{"compound": "Zr6Pb3C4", "space_group": "No. 187", "system": "(0001) surface plane", "method": "r²SCAN", "work function [eV]": 4.9}
{"compound": "Cr2Mn7Si2B9", "space_group": "No. 63", "system": "(010) surface plane", "method": "r²SCAN", "work function [eV]": 4.1}
{"compound": "BaIrAs2", "space_group": "Cmcm", "system": "(010) surface", "method": "GGA-PBEsol", "work function [eV]": 4.3}
{"compound": "Ba2Pd3PtTl2In2", "space_group": "No. 5", "system": "(10-1) surface plane", "method": "r²SCAN", "work function [eV]": 3.4}
{"compound": "Hf2CO", "space_group": "No. 227", "system": "(110) surface plane", "method": "r²SCAN", "work function [eV]": 3.8}
{"compound": "CoNi12Ga2Sb", "space_group": "No. 123", "system": "(001) surface plane", "method": "r²SCAN", "work function [eV]": 4.3}
{"compound": "PdBi", "space_group": "No. 194", "system": "(21-30) surface plane", "method": "r2SCAN+rVV10", "work function [eV]": 4.4}
{"compound": "RbTe3", "space_group": "Cmcm", "system": "(010) surface", "method": "r2SCAN+rVV10", "work function [eV]": 5.4}
{"compound": "Nb2SiC", "space_group": "No. 194", "system": "(10-10) surface plane", "method": "r²SCAN", "work function [eV]": 4.1}
{"compound": "Ho2Pt", "space_group": "No. 140", "system": "(110) surface plane", "method": "r²SCAN", "work function [eV]": 3.1}
{"compound": "Cu2Al2Ge", "space_group": "No. 164", "system": "(02-21) surface plane", "method": "r²SCAN", "work function [eV]": 4.4}
{"compound": "SrZn12", "space_group": "No. 226", "system": "(100) surface plane", "method": "r²SCAN", "work function [eV]": 3.2}
{"compound": "Ti3TaN2", "space_group": "No. 63", "system": "(112) surface plane", "method": "r²SCAN", "work function [eV]": 3.2}
{"compound": "NdThCN", "space_group": "No. 129", "system": "(110) surface plane", "method": "r²SCAN", "work function [eV]": 2.6}
{"compound": "Th2U2Hf5P10", "space_group": "No. 2", "system": "(001) surface plane", "method": "r²SCAN", "work function [eV]": 3.7}
{"compound": "Pt4Ge2SiB", "space_group": "No. 4", "system": "(20-1) surface plane", "method": "GGA-PBEsol", "work function [eV]": 4.9}
{"compound": "ordered Sc1.5In0.5N", "space_group": "No. 194", "system": "(10-10) surface plane", "method": "r²SCAN", "work function [eV]": 3.2}
{"compound": "Re3B4", "space_group": "No. 194", "system": "(10-11) surface plane", "method": "r²SCAN", "work function [eV]": 4.9}
{"compound": "ScPd5Au4", "space_group": "No. 65", "system": "(151) surface plane", "method": "r²SCAN", "work function [eV]": 4.9}
{"compound": "Co5SiB2", "space_group": "No. 140", "system": "(310) surface plane", "method": "r²SCAN", "work function [eV]": 4.8}
{"compound": "Cs5Th4Ir12Si8B4", "space_group": "No. 65", "system": "(010) surface plane", "method": "r2SCAN+rVV10", "work function [eV]": 1.8}
{"compound": "FeTa2N3", "space_group": "P63/mmc", "system": "(10-12) surface", "method": "r²SCAN", "work function [eV]": 4.6}
{"compound": "Ni13Pd2", "space_group": "No. 2", "system": "(11-1) surface plane", "method": "r²SCAN", "work function [eV]": 4.4}
{"compound": "TiPdPt2", "space_group": "P4/mmm", "system": "(212) surface", "method": "r²SCAN", "work function [eV]": 4.7}